MgSb<sub>2</sub>Te<sub>4</sub> in R-3m by MPB, on r2SCAN with the gap of HSE06 (remark: the shortest wavelength that was tried) → shortest wavelength at which a waveguide's dispersion is anomalous 1473 nm
GeO<sub>6</sub>SrTe in P312, gap: own by MPB, on PBEsol → shortest wavelength at which a waveguide's dispersion is anomalous 743 nm
Ba3Sn2O7 in I4/mmm by MPB, on r2SCAN with the gap of HSE06 → shortest wavelength at which a waveguide's dispersion is anomalous 655 nm
Ca<sub>2</sub>CdAs<sub>2</sub> (calcium cadmium arsenide) in Cmc2<sub>1</sub> by MPB, on r2SCAN with the gap of HSE06 → shortest wavelength at which a waveguide's dispersion is anomalous 938 nm
As<sub>2</sub>O<sub>9</sub>Sr<sub>2</sub>Ti in P2<sub>1</sub>/c by MPB, on r2SCAN with the gap of HSE06 → shortest wavelength at which a waveguide's dispersion is anomalous 663 nm
Sr<sub>3</sub>Sn<sub>2</sub>O<sub>7</sub> (strontium tin oxide) in Cmcm, gap: own by MPB, on r2SCAN → shortest wavelength at which a waveguide's dispersion is anomalous 724 nm
KLaNaNbO<sub>5</sub> in P4/nmm by MPB, on r2SCAN with the gap of HSE06 → shortest wavelength at which a waveguide's dispersion is anomalous 660 nm
beta-bismuth niobate by MPB, on r2SCAN with the gap of HSE06 → shortest wavelength at which a waveguide's dispersion is anomalous 627 nm
rocksaline MgMoN<sub>2</sub> by MPB, on r2SCAN with the gap of HSE06 (remark: the shortest wavelength that was tried) → shortest wavelength at which a waveguide's dispersion is anomalous 1130 nm
Sr3Al2O6 in I4/mmm by MPB, on r2SCAN with the gap of HSE06 → shortest wavelength at which a waveguide's dispersion is anomalous 619 nm
Mg<sub>2</sub>OS in Pmmn by MPB, on r2SCAN with the gap of HSE06 → shortest wavelength at which a waveguide's dispersion is anomalous 646 nm
Bi2Mg4O9 in P-3c1 by MPB, on r2SCAN with the gap of HSE06 → shortest wavelength at which a waveguide's dispersion is anomalous 875 nm
Ca2Ti3O8 in C2/m by MPB, on r2SCAN with the gap of HSE06 → shortest wavelength at which a waveguide's dispersion is anomalous 661 nm
B<sub>9</sub>MgN in R-3m by MPB, on r2SCAN with the gap of HSE06 → shortest wavelength at which a waveguide's dispersion is anomalous 609 nm
double perovskite AlCa<sub>2</sub>NbO<sub>6</sub> by MPB, on r2SCAN with the gap of HSE06 → shortest wavelength at which a waveguide's dispersion is anomalous 622 nm
BaZr(BO3)2 in R-3c by MPB, on r2SCAN with the gap of HSE06 → shortest wavelength at which a waveguide's dispersion is anomalous 610 nm
defect chalcopyrite HgIn<sub>2</sub>Te<sub>4</sub>, gap: G0W0 by MPB, on r2SCAN+rVV10 with the gap of G0W0 from r2SCAN → shortest wavelength at which a waveguide's dispersion is anomalous 1056 nm
AgAsS<sub>2</sub> in Pnma by MPB, on r2SCAN with the gap of HSE06 → shortest wavelength at which a waveguide's dispersion is anomalous 776 nm
B<sub>2</sub>O<sub>6</sub>SnTi in R-3 by MPB, on r2SCAN with the gap of HSE06 → shortest wavelength at which a waveguide's dispersion is anomalous 829 nm
La2O2Te in I4/mmm by MPB, on r2SCAN with the gap of HSE06 → shortest wavelength at which a waveguide's dispersion is anomalous 768 nm
thortveitite-type cadmium pyroarsenate by MPB, on r2SCAN with the gap of HSE06 → shortest wavelength at which a waveguide's dispersion is anomalous 679 nm
Sr<sub>3</sub>CaTi<sub>4</sub>O<sub>12</sub> (strontium calcium titanium oxide) in C2 by MPB, on r2SCAN with the gap of HSE06 → shortest wavelength at which a waveguide's dispersion is anomalous 686 nm
AsCdInS in Pmn2<sub>1</sub> by MPB, on r2SCAN with the gap of HSE06 → shortest wavelength at which a waveguide's dispersion is anomalous 1790 nm
cubic strontium titanium oxide by MPB, on r2SCAN with the gap of HSE06 → shortest wavelength at which a waveguide's dispersion is anomalous 693 nm